Simulation summary

Crystal; Space group; System; Theory; Result
tantalum(III) nitride; P63/mmc; (10-10) surface, 7.5 Å thin film; DFT (PBEsol); "average nearest-neighbor distance 2.158 Å; distance between the top and bottom atomic planes of the slab 6.249 Å; shortest interatomic distance 2.107 Å"
Ge2NiRu; P21; (100) surface, 9.4 Å thin film; DFT (PBEsol); "average nearest-neighbor distance 2.411 Å; distance between the top and bottom atomic planes of the slab 7.981 Å; shortest interatomic distance 2.362 Å"
AlAsGa3P3; Cm; (010) surface, 5.9 Å thin film; DFT (PBE); "average nearest-neighbor distance 2.375 Å; distance between the top and bottom atomic planes of the slab 4.522 Å; shortest interatomic distance 2.337 Å"
hafnium zirconate; Pmmn; (010) surface, 7.2 Å thin film; DFT (PBE); "average nearest-neighbor distance 2.018 Å; distance between the top and bottom atomic planes of the slab 5.689 Å; shortest interatomic distance 1.993 Å"
L10 CoPt; -; (110) surface, 3.8 Å thin film; DFT (PBEsol); "average nearest-neighbor distance 2.471 Å; distance between the top and bottom atomic planes of the slab 1.874 Å; shortest interatomic distance 2.431 Å"
Cd2Al5; I4/mmm; (100) surface, 5.9 Å film; DFT (PBEsol); "average nearest-neighbor distance 2.757 Å; distance between the top and bottom atomic planes of the slab 4.620 Å; shortest interatomic distance 2.656 Å"
C4Si3Sn; R3m; (11-20) surface, 6.4 Å thin film; DFT (PBE); "average nearest-neighbor distance 1.860 Å; distance between the top and bottom atomic planes of the slab 5.596 Å; shortest interatomic distance 1.783 Å"
rutile germanium(IV) oxide; -; (100) surface, 8.9 Å thin film; DFT (PBEsol); "average nearest-neighbor distance 1.855 Å; distance between the top and bottom atomic planes of the slab 8.592 Å; shortest interatomic distance 1.823 Å"
NiPdSi4; R-3m; (11-20) surface, 3.9 Å thin film; DFT (PBEsol); "average nearest-neighbor distance 2.355 Å; distance between the top and bottom atomic planes of the slab 2.259 Å; shortest interatomic distance 2.286 Å"
Pb3SeSnTe3; P4/mmm; (110) surface, 12.9 Å thin film; DFT (PBE); "average nearest-neighbor distance 3.023 Å; distance between the top and bottom atomic planes of the slab 9.961 Å; shortest interatomic distance 2.864 Å"
NbTe4W; Cm; sheet, 1L; PBE+D3(BJ); "average nearest-neighbor distance 2.743 Å; geometric thickness (center to center of the outermost atoms) 3.861 Å; a-axis length 3.548 Å; cell parameter along the b axis 6.151 Å"
ε-Cu3Sn; Pmmn; (100) surface, 6.4 Å thin film; DFT (PBEsol); "average nearest-neighbor distance 2.603 Å; distance between the top and bottom atomic planes of the slab 4.734 Å; shortest interatomic distance 2.525 Å"